Calculated properties

According to PBE, Sr₂SnTiO₆ (#123) has a calculated direct gap E_g,dir of 2.298 eV.
According to PBEsol, TiSi₂O₆ (#21) (+2% biaxial strain in the (001) plane) has a volume per atom of 16.0 Å^3/atom.
At the HSE06 level, Nb₃VO₈ (#65) (+2.4% uniaxial strain along [001]) shows a calculated bandgap of 0.00 eV.
According to PET-MAD-S 1.6 (machine-learned potential), Hf₂ZrCP (#160) has an E_form of -0.93 eV atom⁻¹.
At the LDA level, CuO (#131) (-1.5% biaxial strain in the (001) plane) shows an electronic density of states near the Fermi level (within about 0.2 eV) of 0.556 states/eV per atom, a mean magnitude of the group velocity on the Fermi surface of 3.042 10⁵ m/s, a strain energy E_s of 3.298 meV per atom and a mean in-plane stress σ_∥ (positive = tensile) of -3.128 GPa.
At the PBE+D3(BJ) level, SnPtS₄ (#164) shows a Voigt–Reuss–Hill shear modulus of 29.21 GPa, a Young's modulus (Voigt–Reuss–Hill average) of 72.23 GPa, an elastic constant C11 of 165.8 GPa, an elastic constant C12 of 47.77 GPa and an elastic constant C13 of 23.11 GPa.
According to PBE, PdFe (R-3m) (remark: not the ground state; doubtful: it includes the strain energy of another functional's geometry) has an E_form of 0.09 eV atom⁻¹.
According to rigid-ion Morse (force field), ZnSnO₃ (#12) (remark: without LO-TO splitting) has a highest phonon wavenumber at q = 0 (without LO–TO splitting) of 819 1/cm.
At the LDA level, TaMoS2Se2 (P-6m2) (+2.4% biaxial strain in the (0001) plane) shows a volume per atom of 19.6 Å^3/atom.
At the MACE-MPA-0 (machine-learned potential) level, Fe₂Ni (#227) shows an E_form of 0.19 eV atom⁻¹.
According to PBE+D3, LiAgClBr (#123) has an elastic constant C13 of 27.58 GPa, an elastic constant C33 of 62.89 GPa and an elastic constant C44 of 11.23 GPa.
According to rev-vdW-DF2, a sheet of TlI (+1.5% biaxial strain in its plane) has an E_vac − E_VBM of 5.48 eV.
At the r2SCAN0 level, Pb₂ZrTiO₆ (#25) (started as Pmm2) shows a calculated direct gap E_g,dir of 4.674 eV.
According to GFN1-xTB (tight binding), ZrPt2Se6 (P-3m1) (remark: doubtful: it relaxed to a cell whose proportions differ from the given one's by over 8%; without LO-TO splitting) has a highest phonon wavenumber at q = 0 (without LO–TO splitting) of 216 1/cm.
According to PBEsol, Si3C (P3m1) has an electronic density of states near the Fermi level (within about 0.2 eV) of 0.252 states/eV per atom and a mean magnitude of the group velocity on the Fermi surface of 5.624 10⁵ m/s.
According to PBE, vacancy-ordered double perovskite Cs₂SnI₆ has a calculated direct gap E_g,dir of 0.266 eV.
At the PBE level, CdZnSSe (#25) (+1.6% uniaxial strain along [001], other dimensions held) shows a mean nearest-neighbour distance of 2.476 Å, a minimum first-shell coordination distance d_min of Se of 2.500 Å and a maximum distance from Se to its first-shell neighbors of 2.668 Å.
At the PET-OMat-S (machine-learned potential) level, RbGaTe₂ (#194) shows a volume per atom of 33.8 Å^3/atom.
According to PBE, ordered Mg₀.₃₇₅Zn₀.₆₂₅O (#6) (-1% biaxial strain in the (001) plane) has a strain energy E_s of 1.154 meV per atom and a mean in-plane stress σ_∥ (positive = tensile) of -1.445 GPa.
According to rSCAN, Fe₃SeO₆ (#146) has an electronic density of states near the Fermi level (within about 0.2 eV) of 0.871 states/eV per atom, a near-E_F spin polarization of -12.41 % and a maximum atom-resolved spin moment of 3.881 μ_B.
According to MACE-MPA-0 (machine-learned potential), SmPtNiSi₂ (#107) has a volume per atom of 16.7 Å^3/atom.
At the PET-MAD-S 1.6 (machine-learned potential) level, B2NAs (R3m) shows an E_form of 0.08 eV atom⁻¹.
According to PBE, HfN (#194) (+1.6% uniaxial strain along [0001], other dimensions held) (remark: doubtful) has a mean magnitude of the group velocity on the Fermi surface of 6.391 10⁵ m/s.
According to PBEsol, TaNbVN₃ (#156) (+1.5% uniaxial strain along [0001]) (remark: doubtful) has an electronic density of states near the Fermi level (within about 0.2 eV) of 0.105 states/eV per atom.